optB88-vdW on rev-vdW-DF2 geometries run on bare (0001)-oriented ruthenium surface, ordered monolayer of the carboxylic acid C13H23F3O2 (R-COOH → RCOO* + ½ H2, R = 12,12,12-trifluorododecyl), coverage 4.54 molecules nm⁻², 2 per surface cell (remark: not checked against measurements; noisy by about 0.05 eV) finished: bare-surface work function Φ0 = 5.32 eV
optB88-vdW on rev-vdW-DF2 geometries run on bare Mo(110), ordered monolayer of the phosphonic acid C2H7O3P (R-PO(OH)2 → RPO3H* + ½ H2, R = ethyl), 4.09 molecules per nm², 2 per cell (remark: not checked against measurements; noisy by about 0.05 eV) finished: bare-surface work function Φ0 = 4.85 eV